Computed values

AuSbAs in #198, at a pressure of 2 GPa; PBEsol+SOC; volume per atom 21.7 Å³ per atom
Cu8Ag3 in C2/m; r2SCAN; volume per atom 13.1 Å³ per atom
chlorine (Cl) in #14; r2SCAN+D3(BJ) (remark: doubtful); unit-cell edge length a 3.862 Å; unit cell dimension b 3.980 Å; c 7.824 Å; average nearest-neighbor distance 2.001 Å; minimum distance from Cl to any other atom 2.001 Å
Sc2GeTe in #156, P3m1 atomic arrangement with 25% mixed pairs; HSE06; D(E) averaged from about 0.4 eV below to about 0.4 eV above E_F 0.317 states/eV per atom
FeY6As2 in #189; LDA; elastic tensor component C33 110.0 GPa; elastic tensor component C44 50.50 GPa; maximum spin magnetic moment on a single atom 0.000 μB; ν_VRH 0.289; longitudinal wave speed c_L in a polycrystal 4.538 km s⁻¹; polycrystalline shear wave velocity 2.471 km s⁻¹
C11b niobium disilicide, shear strain of +6.75% between the [100] and [001] directions; r2SCAN; D(E) averaged from about 0.2 eV below to about 0.2 eV above E_F 0.299 states/eV per atom; average v_F 7.087 10⁵ m/s; strain energy E_s 38.80 meV per atom; σ_shear 12.66 GPa
Zr2WTaC4 in #166; N12; heat of formation -0.64 eV atom⁻¹
InSb4Te7 in #164; MS2 (remark: doubtful: it includes the strain energy of another functional's geometry); heat of formation -0.13 eV atom⁻¹
C6H4ClN3 in #2, at a pressure of 1 GPa; HSE06+D3(BJ); average electron effective mass 3.12 m_e
CrO2Cl2 in #4, at a pressure of 1 GPa; HSE06+D3; volume per atom 20.6 Å³ per atom
ScInSe2 in R-3m; r2SCAN; elastic tensor component C13 27.09 GPa; elastic tensor component C33 84.67 GPa; elastic tensor component C44 25.38 GPa; ν_VRH 0.255; longitudinal wave speed c_L in a polycrystal 3.964 km s⁻¹; polycrystalline shear wave velocity 2.273 km s⁻¹
stannite-type ZnCu2SiTe4, biaxially strained by +2.4% in the (001) plane; PBEsol; volume per atom 26.4 Å³ per atom